Calculated properties

* fluorinated α-Al2O3(0001), θ(F) = 10.2 nm⁻², ligand transfer F* + HBr → Br* + HF, which hands Br to a top Al atom (originally bonded to 2 O and 2 F), cell area 1.37 nm²: r2SCAN+rVV10 (remark: not checked against measurements; the starting site has a lower form) adsorption energy before reaction (negative if bound) -0.40 eV, reaction energy (from the separated reactants to the separated products) 0.20 eV
* gas-phase ligand exchange TaCp(CO)4 + AlCl3 → TaCl(CO)4 + AlCpCl2: r2SCAN-D4//ωB97X-D3(BJ) (remark: not checked against measurements) reaction enthalpy at 298 K 130.8 kJ/mol
* hydroxylated (001) surface of monoclinic HfO2 with 7.6 bridging OH groups per nm², band of the bend of OH bonded to two Hf (the highest in wavenumber of 3 such; one mode per cell) at the reacting site after the step O-H* + O-MoO2Cl* → (O)2MoO2* + HCl (earlier: MoO2Cl2 binds at O-H and loses Cl as HCl), simulation cell of 1.1 nm²: r2SCAN+rVV10 (remark: such values missed their lab check in r2SCAN+rVV10; the product may have lower forms) harmonic wavenumber 1238 cm-1, harmonic wavenumber with D in place of H 894 cm-1
* magnesium oxide, (B_Mg + Sc_Mg) complex, charge -1, spin 1/2, about Cs symmetry, nucleus: O with 5 Mg at 1.98 to 2.06 Å, 3.23 Å from the atom with the most spin: PBEsol on HSE06 geometries isotropic ¹⁷O hyperfine coupling a -16.6 MHz, axial ¹⁷O hyperfine coupling b (A∥ = a + 2b) -2.09 MHz, quadrupole coupling eQVzz/h of ¹⁷O 1.47 MHz, net spin on the atom (in its Voronoi cell) 0.021 electrons
* an O vacancy with added NH near the interface of amorphous SiO2 on β-Ga2O3(-201), 1.0 Å into the β-Ga2O3 from interface 1: HISS (remark: one site in one model; the passivant doesn't stay bonded at the defect; not checked against measurements) binding energy (positive if bound) relative to a free NH radical (charge +2 before and after) 1.85 eV, binding energy (positive if bound) relative to a free NH radical (charge +1 before and after) 5.21 eV, binding energy (positive if bound) relative to a free NH radical (charge 0 before and after) 7.57 eV, binding energy (positive if bound) relative to a free NH radical (Fermi level at mid-gap of β-Ga2O3) 4.02 eV, binding energy (positive if bound) relative to a free NH radical (Fermi level at the CBM of β-Ga2O3) 7.57 eV
* low-density amorphous InGaZnO4 (4.75 g/cm³), O atom (neighbours In at 2.09 Å (which has 5 O), In at 2.12 Å (5 O), In at 2.15 Å (4 O); 2.46 Å from the defect) at an O vacancy (charge 0; the missing O was bonded to 3 In; nearest metals In at 1.7 Å, In at 1.9 Å, In at 2.0 Å, Zn at 3.1 Å and Zn at 3.4 Å), broadening of 1 eV, energy axis shifted so the ZnO peak matches experiment: r2SCAN with a full core hole (remark: such values missed their lab check; a learned potential made the glass) onset of the O K-edge absorption (where the cross-section reaches 0.25 Mb) 530.36 eV, centroid of the O K-edge absorption (over 528 to 548 eV) 538.17 eV, peak energy of the O K-edge absorption (1st of 4 peaks) 531.6 eV, peak energy of the O K-edge absorption (2nd of 4 peaks) 534.5 eV, peak energy of the O K-edge absorption (3rd of 4 peaks) 539.1 eV, peak energy of the O K-edge absorption (4th of 4 peaks) 541.3 eV
* a-In–Ga–Zn–O with cation ratio In:Ga:Zn = 1:4:1, O atom (neighbours Ga at 1.81 Å (which has 4 O), Ga at 1.89 Å (6 O), Zn at 2.05 Å (5 O)), defect-free, melt-quenched sample 8, broadened by 1 eV, energy scale aligned to the experimental peak of ZnO: r2SCAN with half a core hole (remark: not checked against measurements; a learned potential made the glass) peak cross-section of the O K-edge absorption (1st of 3 peaks) 1.22 Mb, peak cross-section of the O K-edge absorption (2nd of 3 peaks) 0.84 Mb, peak cross-section of the O K-edge absorption (3rd of 3 peaks) 0.64 Mb
* bare Pt(100), recoil ejection of Pt from the surface, kick along the outward normal to the Pt atom, which has 8 Pt-Pt bonds to the surface and is outermost, 1.23 nm² cell at 0 K: r2SCAN+rVV10 on r2SCAN geometries (remark: the same calculation in r2SCAN missed its lab check on differences between elements' cohesive energies) frozen-atom removal energy (to take neutral Pt far away with every atom frozen) 6.99 eV